Calculated properties

Calculations on the tetragonal polymorph of Hf0.5Zr0.5O2 (P42/nmc) with 6.25% of its cation sites taken by Mg and 12.5% by Ta (fully relaxed Hf13Zr13Ta4Mg2O64 supercell, one special quasi-random structure) with PBEsol (remark: not checked against measurements; the tetragonal cell is distorted, and is tetragonal only on average) yield a direction-averaged optical permittivity of 5.36.
With LAK on r2SCAN geometries, we obtain for an O atom (bonded to 1 In and 2 Ga at 1.85 to 2.10 Å) in In-Ga-Zn oxide (amorphous, 1:4:1 metal atomic ratio) (quenched structure 6, no defects) (remark: such values missed their lab check; a learned potential made the glass) a C_Q (e²qQ/h) of ¹⁷O of 5.77 MHz.
Calculations on a C_i center in zinc-blende boron phosphide (#216) (with 1 × 10²⁰ cm⁻³ of charge-neutral defects) with HSE06 (partly with r2SCAN force constants) + T-matrix and Boltzmann transport (remark: the same calculation in r2SCAN missed its lab check; from a small supercell, whose images affect the defect strongly) yield a lattice thermal conductivity at 300 K with defect scattering from force-constant changes only (defect mass neglected) of 140 W/(m K).
With ωB97M-V/SMD//B3LYP-D4 with no outer waters, we obtain for the [Cu(C2H8N2)3]2+ cation in aqueous media (octahedral, doublet, ligand bound by 6 amine N; ligand, in any protonation state: ethylenediamine) an intrinsic atomic orbital (IAO) charge of the Cu atom of 1.31 e, a mean intrinsic atomic orbital charge per ethylenediamine ligand of 0.23 e, a charge of the most positive hydrogen atom in the intrinsic atomic orbital basis of 0.330 e and a N_α − N_β on Cu of 0.69.
Calculations on an O atom (bonded to 3 Ga; 3.00 Å from the defect) at an O vacancy (charge 0; the missing O was bonded to 3 Ga; nearest metals Ga at 1.4 Å, Ga at 1.6 Å, Ga at 2.3 Å, Ga at 3.1 Å and Ga at 3.6 Å) in amorphous Ga2O3 with r2SCAN (remark: such values missed their lab check; a learned potential made the glass) yield a C_Q (e²qQ/h) of ¹⁷O of 4.89 MHz and an EFG asymmetry parameter η of 0.40.
With r2SCAN, we obtain for Mo3Si (Pm-3n) (Cr3Si-type structure, in shear on (001) along [110], other stresses relaxed) a strain energy at 21% shear strain of 220.8 meV/atom, a strain energy at 24.5% shear strain of 289.5 meV/atom, a strain energy at 28% shear strain of 361.0 meV/atom, a strain energy at 31.5% shear strain of 432.3 meV/atom and a strain energy at 35% shear strain of 501.1 meV/atom.
With LDA, we obtain for a bilayer of WSiGeN4 (N-Si-N-W-N-Ge-N from the bottom) on WSiGeN4 (N-Ge-N-W-N-Si-N from the bottom) sliding from AbBcBbA BaAcAaB to AbBcBbA CbBaBbC stacking (sites labeled bottom to top, uppercase for anions and lowercase for cations) (remark: not checked against measurements) a lattice constant set equal to that of the freestanding monolayer of 2.932 Å, a sliding barrier (out of AbBcBbA BaAcAaB stacking) of 51.97 meV per unit cell, a sliding barrier per area (out of AbBcBbA BaAcAaB stacking) of 6.979 meV/Å², a sliding barrier (out of AbBcBbA CbBaBbC stacking) of 0.19 meV per unit cell and a peak interlayer shear stress (out of AbBcBbA BaAcAaB stacking) of 1449 MPa.
Calculations on an ordered monolayer of the phosphonic acid C18H39O3P (R-PO(OH)2 → RPO3H* + H*, R = octadecyl, H* on a surface anion) on unpassivated (110) face of rutile-structured TiO2 (molecules packed at 2.61 per nm², 1 to a cell) with optB88-vdW on rev-vdW-DF2 geometries (remark: this kind of calculation missed its lab check; sensitive to the slab's thickness; such changes were mostly too negative) yield a vacuum level shift ΔE_vac on coating, excluding band bending of -1.18 eV.
Calculations on dissolved Os in RhAl (Pm-3m) (rich limits set by the pure elements or spontaneous vacancies, ignoring other compounds) with PBEsol on r2SCAN geometries (remark: the same calculation in r2SCAN missed its lab check) yield a Q (V_Rh mechanism, equilibrium, Rh-rich, from the most stable site) of 6.59 eV and an Al-rich equilibrium activation enthalpy of diffusion via V_Rh, with its most stable site as the zero of energy of 4.66 eV.
With PBEsol, we obtain for the band of the symmetric N-C stretch of CH3 bonded to N (one mode per cell) at the reacting site before the step O-H* + O-SiMe2(NMe2)* → (O)2SiMe2* + HNMe2 (earlier: SiMe2(NMe2)2 binds at O-H and loses NMe2 as HNMe2) on a-InGaZnO4 (6.9 OH/nm²) (in-plane cell area of 1.2 nm²) (remark: such values missed their lab check in r2SCAN+rVV10; one small patch, and a learned potential made the glass) a harmonic frequency ω of 932 cm^-1.
Calculations on a Nb_Ga center in gallium(III) nitride (GaN) (charge 0, spin 1, about C3v symmetry, nucleus: Ga with 4 N at 1.93 to 1.95 Å, 3.24 Å from the atom with the most spin, mean of 6 alike) with PBEsol on HSE06 geometries (remark: the isotropic part lacks core polarization) yield a ⁶⁹Ga isotropic hyperfine coupling of 64.4 MHz and an anisotropic part (A∥ − a_iso)/2 of the ⁶⁹Ga hyperfine interaction of 1.67 MHz.
Calculations on an added Rh atom in a-Ge2As3Se5 (+3 charge state, Fermi level at the middle of the gap, averaged over supercells using the most stable site in each) with r2SCAN (remark: not checked against measurements; a learned potential made the glass; the guest binds to a flaw of the glass in some cells; the glass settled further in some cells) yield a solution energy relative to bulk Rh of 1.42 eV and a solution energy relative to a free Rh atom of -3.98 eV.
Calculations on an individual silver adatom on the surface of monolayer 1T-SnS2 with r2SCAN+rVV10 (remark: may depend on the cell and k-mesh) yield a nearest-neighbour distance to S at the preferred adsorption site of 2.54 Å, a Δz from the clean surface's topmost atom, at the most stable binding site of 1.45 Å, a QTAIM (Bader) charge at the minimum-energy site of 0.54 e and an unsigned Hirshfeld spin moment of the adatom in its ground-state adsorption site of 0.00 Bohr magnetons.
With HISS, we obtain for O on N's site next to interstitial H in beta-Si3N4 (P63/m) (on the N site with 3 Si neighbours at a mean 1.74 Å, net spin 1 μB at charge -1 and 0 μB at charge -2, in a metastable form at charge -1) (remark: one charge is never the lowest (negative U); it has rearranged away from the named sites; the pair isn't bound at some charges; such values missed their lab check) a relaxation energy in charge state -1, from the equilibrium geometry of charge state -2 of 2.02 eV and a relaxation energy in charge state -2, from the equilibrium geometry of charge state -1 of 2.14 eV.
Calculations on Fe hopping between interstitial positions in zirconium mononitride (ZrN) (#225) with optB86b-vdW on r2SCAN geometries (remark: not checked against measurements) yield a barrier to long-range 3D migration of 0.16 eV and a solution energy at the highest saddle point, relative to bulk Fe of 6.44 eV.
Calculations on an I atom (bonded to Co and Si of the surface) of reacted TiI4 (split into I3Ti (on Co and Si) and I (on Co and Si)) on bare CoSi2(111), ending in a Si-Co-Si trilayer (coverage 0.91 per nm²) with r2SCAN ΔSCF on r2SCAN+rVV10 geometries (remark: its lab check passed, but had no case like this; other products may be lower) yield a binding energy of the I 3d5/2 photoemission line (zero at the Fermi level, calibrated using one measured line) of 619.47 eV.
With r2SCAN+rVV10//rev-vdW-DF2, we obtain for the reaction IrCp(CO)2* → Ir(CO)2* + (Cp)* on Ir(211) precovered with 7.7 O per nm² (in-plane cell area 1.82 nm²) (remark: the same calculation in rev-vdW-DF2 missed its lab check on clean surfaces' barriers; the barrier may be too high, as the path starts above the reactants' lowest state; no saddle was found on the path) an apparent barrier along the proposed path, referenced to the gas-phase reactant of -2.55 eV.
Calculations on a F_O-H_i pair in hafnon (hafnium orthosilicate) (charge +1, spin 1/2, about C1 symmetry, nucleus: Hf with 8 O at 2.11 to 2.27 Å, 4.11 Å from the atom with the most spin) with DD-PBE0 on HSE06 geometries (remark: this charge is never the stable one) yield a spin-up minus spin-down electron count in the atom's Voronoi cell of 0.005 electrons.
With ωB97M-V/SMD//B3LYP-D4, we obtain for the earliest intermediate in the hydrolysis under H3O⁺ acid of the Ge-O bond joining Ge(OH)3 to OGe(OH)3 (a GeO2 cluster model) in water (1 further explicit water, etchant at 1 mol/L, associative path; at this point: adduct) a WBI(Ge–O_leaving) of 0.71, a q_IAO(central Ge) of 1.76 e and a net atomic charge of the leaving O from IAO population analysis of -0.94 e.
Calculations on trifluoroacetylacetone (enol) adsorbed on Si(111), with one H on each top Si atom (coverage 0.87 per nm², reacted: C5H6O2F3 (with H from the surface, on Si), 1 O-H bond opened and 1 O-H bond formed) with RPBE-D3//r2SCAN+rVV10 (remark: not checked against measurements; other products may be lower) yield a reactive adsorption energy relative to the gas-phase molecule (negative = exothermic) of -1.04 eV.
With r2SCAN+rVV10, we obtain for the reaction Si-C + HBr → Si-Br + H-C of one molecule with one Si-C bond in amorphous SiOCN (hydrogen content 11 at.%, cell composition Si40O40N18C10H14) (at one 1.98 Å bond picked for a low transition state and for a low product, with the attacked Si bonded to 2 O, 1 N and 1 C, and the leaving C to 2 H and 2 Si at angles of 97°, 109° and 140° to the bond, at the transition state) (remark: the glass is a bond-switching model) an imaginary frequency ω_i of the unstable mode in an otherwise rigid glass of 328 cm^-1, a d(Si–C) between the attacked and leaving atoms of 2.09 Å, a Si(attacked)–Br(molecule) distance of 3.44 Å, a d(Br_molecule–H_transferred) of 1.86 Å and a r(leaving C···transferred H) of 1.28 Å.
With r2SCAN+rVV10, we obtain for one In atom adsorbed on 4% biaxially tensile-strained free-standing pristine monolayer 1H-MoS2 (at the transition state for crossing the sheet) a deformation energy of the sheet of 5.93 eV.
Calculations on an O atom (bonded to 2 In, 1 Ga and 1 Zn; 2.79 Å from the defect) at an O vacancy holding one H (charge +1; as H on metal; the missing O was bonded to 2 In, 1 Ga and 1 Zn; nearest metals In at 2.0 Å, Zn at 2.1 Å, In at 2.4 Å, Ga at 3.0 Å and Ga at 3.3 Å) in amorphous In-Ga-Zn oxide (In:Ga:Zn = 1:3:2) with r2SCAN (remark: not checked against measurements; a learned potential made the glass; without the cell's charged background, about 0.2 eV higher per unit of positive charge; with the core hole its sign may differ) yield a ΔE_B(O 1s, initial state) with respect to the pristine-film O average of 0.25 eV and an initial-state O 1s core-level binding energy shift relative to the same atom in the defect-free structure of 0.48 eV.
Calculations on an H atom (of a hydroxyl; nearest O at 0.974 and 2.06 Å; its O has Zn at 2.00 Å (which has 5 O), Zn at 2.03 Å (4 O)) at interstitial H (charge -1; as a hydroxyl; nearest metals Zn at 2.4 Å, Zn at 2.4 Å, Zn at 2.7 Å, Zn at 2.9 Å and Ga at 3.3 Å) in amorphous Ga-Zn oxide (Ga:Zn = 1:2) with HSE06 on r2SCAN geometries (remark: such values missed their lab check, which had only other elements; a learned potential made the glass; metals trap two of the electrons, and in HSE06 such forms are almost never as stable as charge +1; includes a lasting rearrangement of the glass) yield a NQCC C_Q for ²H of 0.272 MHz and an EFG asymmetry parameter η of 0.10.